With r2SCAN+D3(BJ), we obtain for HfZrS2Te2 (P2/m) a volume of 26.9 Å³/atom. With PET-OMAD-S (machine-learned potential), we obtain for the (100) surface plane of CaY2As2 (P4/mbm) (7.8 Å thick film) a surface energy of 1.22 J/m2. Calculations on the point defect Li_i^× in As2SSe2 (P-1) (simulation box of 50 atoms) with r2SCAN+D3(BJ) yield a calculated widest gap near the Fermi level of 0.470 eV and a calculated gap between filled and empty levels of 0.000 eV. When undoped As2SSe2 (amorphous) is measured, the optical gap is 1.62 eV (298 K, glass; edge at 15% transmission, 0.178 cm thick (absorption about 8 cm-1), optical transmission). With r2SCAN+rVV10, we obtain for Ga substituting for Al (8-fold site) in Sc3Co2Al4 (P-6) (1 in 12) a density of states within about 0.4 eV of the Fermi level of 0.479 states/eV per atom, a spin polarisation near the Fermi level of -6.31 %, a net spin moment of the cell of 1.587 μB and a largest spin moment on one atom of 0.752 μB. Calculations on a slab model of the (001) surface of CaNiIn2 (roughly 8 Å in thickness, outermost In sites occupied by Al) with DFT (r2SCAN) (remark: doubtful) yield a density of states within about 0.2 eV of the Fermi level of 0.574 states/eV per atom. Calculations on the point defect Li_Mo (site 1 of 2) in alpha-NiMoO4 (1/4 substitution) with DFT (r2SCAN) yield a lattice constant a of 9.228 Å, a lattice constant b of 8.733 Å, a lattice constant c of 7.641 Å, a mean distance from the doped site to its 4 nearest neighbours of 2.019 Å and a change in volume per atom of -3.146 %. With DFT (r2SCAN), we obtain for a neutral W vacancy (site 1 of 2) in Nb2W2MoC5 (P3m1) (40-atom cell) a density of states within about 0.4 eV of the Fermi level of 0.417 states/eV per atom. Calculations on the (101) surface plane of PdTl2 (I4/mcm) (6.5 Å thick film) with DFT-PBEsol yield a density of states within about 0.2 eV of the Fermi level of 0.567 states/eV per atom. With DFT-PBEsol, we obtain for the (100) surface of Hf4Fe (I4/m) (3.8 Å film) a density of states within about 0.2 eV of the Fermi level of 1.002 states/eV per atom and a largest spin moment on one atom of 0.000 μB. With hybrid DFT (HSE06), we obtain for a (100) film of SrPdZnSn2 (about 9 Å thick (on the ordered crystal's own axes), with Pt for the outermost Pd) a calculated band gap of 0.00 eV. With MACE-MPA-0 (machine-learned potential), we obtain for the (100) surface of Ag2Cu7 (C2/m) (20.8 Å film) a surface energy of 1.16 J/m2. With DFT-PBEsol, we obtain for the (110) surface of Ca5Pd4Ag (P4/mmm) (9.9 Å film) a surface energy of 0.76 J/m2. Calculations on the point defect Si_C (next to 3 Ta and 3 V) in TiTa2VC3 (R3m) (1/12 substitution) with hybrid DFT (HSE06) (remark: doubtful: the average over energy may be far from the value at the Fermi level itself, and can even change the other way) yield a density of states within about 0.4 eV of the Fermi level of 0.376 states/eV per atom. With PET-OMat-S (machine-learned potential), we obtain for Fe4Co8InGa3 (Pm-3m) a transverse speed of sound in a polycrystal of 2.980 km/s and an elastic Debye temperature of 432.3 K. With hybrid DFT (HSE06), we obtain for the (100) surface plane of YCuBC (P4/nmm) (7.1 Å thick film) a calculated band gap of 0.00 eV. Calculations on the (001) surface plane of MgZrRh (Pnma) (12.2 Å thick film) with DFT (r2SCAN) yield a mean distance to the nearest neighbour of 2.614 Å, a distance between the film's outermost nuclei of 10.51 Å and a shortest distance between two atoms of 2.453 Å.